DFT results

Q: What does HSE06 give for ZnAlON (space group Pmc21)?
A: The lattice thermal conductivity in its best direction at 300 K by the Boltzmann equation in HSE06 is 30.04 W/(m K).

Q: What does r²SCAN give for MgZr3N (space group Pm-3m)?
A: The width of the hyperbolic range of photon energy is 0.00 eV, the chroma C* is 5, the lightness L* is 76, the redness a* is -5, the yellowness b* is -1 and the least plasma energy over polarisations is 3.72 eV.

Q: What does r²SCAN give for Li7 Nb1 O6 (space group R3)?
A: The lattice thermal conductivity along a at 300 K by the Boltzmann equation in r2SCAN is 3.38 W/(m K), the lattice thermal conductivity along b at 300 K by the Boltzmann equation in r2SCAN is 3.38 W/(m K), the lattice thermal conductivity along c at 300 K by the Boltzmann equation in r2SCAN is 4.65 W/(m K), the free path beyond which half of the heat is carried at 300 K by the Boltzmann equation in r2SCAN is 18.8 nm, the mean lattice thermal conductivity with one isotope of each element at 300 K by the Boltzmann equation in r2SCAN is 3.81 W/(m K) and the share of the heat-carrying phonons' scattering that is by four-phonon collisions at 300 K by the Boltzmann equation in r2SCAN is 8.5 %.

Q: What does MPB, on r²SCAN with the gap of HSE06 give for Bi3 O7 Sb1 (space group P-1)?
A: The shortest wavelength at which a waveguide's dispersion is anomalous is 648 nm.

Q: What does r²SCAN give for P1 Pd5 Zn2 (space group Pbam)?
A: The bulk modulus is 152 GPa.

Q: What does r²SCAN give for Ge2 Mg2 Sc1 (space group P-3m1)?
A: The density is 3.74 g/cm³, the energy above competing phases is 118 meV/atom, the cohesive energy is 3.49 eV/atom and the states at Fermi level is 0.36 per eV per atom.

Q: What does r²SCAN give for As3 Cd2 P1 Si2 (space group C2)?
A: The electronic permittivity is 10.89, the lowest optical vibration at Γ is 55 cm⁻¹, the highest vibration at Γ, with the longitudinal shift is 467 cm⁻¹ and the largest principal static permittivity is 13.6.

Q: What does r²SCAN give for TiTa2C2 (space group C2/c)?
A: The net moment is 0.00 μB/atom.